crystal; symmetry; system; theory; remark; result
Pd solute at the Σ7(321)[-111] STGB of fcc Cu; -; one impurity atom per 0.96 nm²; r²SCAN; not checked against measurements; solute segregation energy at the fracture surface, lowest-energy site of both surfaces, relative to a substitutional site in bulk Cu (negative means attraction to the surface) -0.14 eV
hydroxylated monoclinic HfO2(-111), with 2.3 terminal OH, 2.3 bridging OH and 2.3 H2O per nm²; -; "surface Hf atom (bonded to 6 O, and to N of the adsorbate; 1.9 Å below the adsorbate-free surface's top heavy atom) beside the adsorbed product of the step O-H* + SiH2(NEt2)2 → O-SiH2(NEt2)* + HNEt2, coverage 0.76 per nm²"; r2SCAN on r2SCAN+rVV10 geometries; the product may have lower forms; "initial-state Bader charge of Hf (no core hole) 2.66 e; Hf Bader charge (core-hole state, incl. hole charge) 2.77 e"
a-InZnO (In:Zn = 2:1); -; "O atom (bonded to 2 In and 1 Zn; to 3 In and 1 Zn without the defect; 1.63 Å from the defect) at an O vacancy (charge 0; the missing O was bonded to 3 In and 1 Zn; nearest metals In at 2.0 Å, In at 2.1 Å, In at 2.5 Å, Zn at 2.8 Å and In at 3.0 Å)"; LAK on r2SCAN geometries; "such values missed their lab check; a learned potential made the glass; it may ionize in a larger cell"; NQCC C_Q for ¹⁷O -4.31 MHz
HfCp(NMe2)3 adsorbed on bare C54-TiSi2(001); -; coverage 0.64 per nm², reacted: split into HfC6H18N3 (on Si and Ti) and C5H5 (on Ti), 5 Hf-C bonds opened; r2SCAN+rVV10; "not checked against measurements; the thin slab distorts; the surface is metastable, as it has a lower form; other products may be lower"; adsorption energy of the reacted state relative to the gas-phase molecule (negative if exothermic) -2.41 eV
Mg/Zr co-substituted AlN in the layered hexagonal phase, kept flat, with cation-site fractions of 8.33% and 8.33%, respectively; -; epitaxially strained to the (0001) plane of the wurtzite phase at -3% biaxial strain, single Al40Mg4Zr4N48 SQS; r²SCAN; not checked against measurements; "unit-cell parameter a 3.083 Å; unit-cell parameter c 4.756 Å"
cyclo[CH(SiH2)CHCHCHCH]* → Cp(ads) + SiH2* on the Si-terminated (110) surface of Mo5Si3; -; -; RPBE//rev-vdW-DF2; -; activation barrier relative to the adsorbed reactant 0.98 eV
interstitial Ir in amorphous La2Si2O7; -; charge state 0, averaged over cells; r²SCAN; a learned potential made the glass; "Bader charge of Ir at the transition state of migration 0.01 e; total magnetic moment at the transition state of migration 1 Bohr magnetons; dNN(Ir) at the migration transition state 1.92 Å; network deformation energy of the glass in the activated state of the diffusion hop 2.45 eV"
zirconium disilicide (ZrSi2); Cmcm; substrate-free layer, 1.91 nm thick, parallel to the (110) plane, 32-atomic-layer slab with two Si-terminated surfaces, each cleaved 0.37 Å above the underlying Si layer; r²SCAN; -; "relaxed interlayer spacing d_1,2 (layers numbered from the top) 0.313 Å; relaxed interlayer spacing d_2,3 (layers numbered from the top) 1.012 Å; relaxed interlayer spacing d_3,4 (layers numbered from the top) 0.329 Å"